Computed values

compound, space group, system, method, remark, result
GaBP2, P3m1, "zinc at the gallium position, 1-in-9 replacement", GGA-PBE, doubtful: it includes the strain energy of another functional's geometry, energy of substitution 0.23 eV
CoPt2NiSi4, Pm, "Ag substituting for Pt (next to 2 Co, 2 Pt and 6 Si), under +0.5% of biaxial strain in the (001) plane (on the ordered crystal's own axes), 12.5% Ag", GGA-PBE, -, electronic DOS in a window of about ±0.4 eV centered on the Fermi energy 0.289 states/eV per atom
ordered InSe0.75S0.25, Cm, "2D sheet, 2-layer", HSE06@PBE, doubtful, CBM depth below vacuum 4.33 eV
2H-PbI2, -, "2D sheet, 2-layer", DFT-LDA, -, ionisation energy 6.52 eV
ZrHfCSe, R3m, biaxially strained by -2.4% in the (0001) plane, GGA-PBEsol, -, electronic DOS in a window of about ±0.4 eV centered on the Fermi energy 0.314 states/eV per atom
Li4OI2, -, "neutral lithium vacancy defect (9-fold site) in a sheet, 28 atoms per supercell", DFT-LDA, doubtful, work function φ 6.31 eV
α-KHF2, I4/mcm, "(100) surface, 11.2 Å film", DFT-LDA, -, CBM depth below vacuum 1.72 eV
NbTiSi4, F222, "(110) surface plane, d_slab = 6.3 Å", GGA-PBE, -, nearest-neighbor distance averaged over all atoms 2.459 Å; geometric slab thickness excluding atomic radii 5.652 Å; closest atom–atom distance 2.391 Å
Al4Ni3Pt, P4/mmm, "(110) surface plane, d_slab = 8.2 Å", GGA-PBEsol, -, nearest-neighbor distance averaged over all atoms 2.453 Å; geometric slab thickness excluding atomic radii 6.425 Å; closest atom–atom distance 2.364 Å
PbFeRu2, Fm-3m, "(110) surface plane, d_slab = 8.8 Å", GGA-PBE, -, electronic DOS in a window of about ±0.2 eV centered on the Fermi energy 1.169 states/eV per atom; degree of spin polarisation around EF 25.76 %; maximum atom-resolved spin moment 3.151 Bohr magnetons
ZrV2W3Si3, Amm2, -, r²SCAN, -, average bond length from V to its 11 closest atoms 2.784 Å
B19 PtTi, Pmma, "neutral platinum vacancy defect, Ti-rich case, periodic cell with 32 atoms", SevenNet-l3i5 (machine-learned potential), -, energy of formation 0.81 eV
Zn5CdS3Se3, P3m1, -, WC, doubtful: it includes the strain energy of another functional's geometry, E_form -0.64 eV/atom
WC, R3m, "neutral tungsten vacancy defect (site 1 of 2), 28 atoms per supercell", DFT-LDA, -, electronic DOS in a window of about ±0.4 eV centered on the Fermi energy 0.449 states/eV per atom
GaIn2AlTe4, I222, -, DFT-LDA, doubtful: the cell and its end members may not have kept one structure, In3GaTe4–Al3GaTe4 mixing energy (I-42m endmembers as reference) 52.94 meV per atom
Ba2ZnMoO6, Fm-3m, -, DFT-LDA, -, calculated widest DOS gap near the Fermi level EF 2.198 eV; calculated ε(lowest unoccupied) − ε(highest occupied) 2.198 eV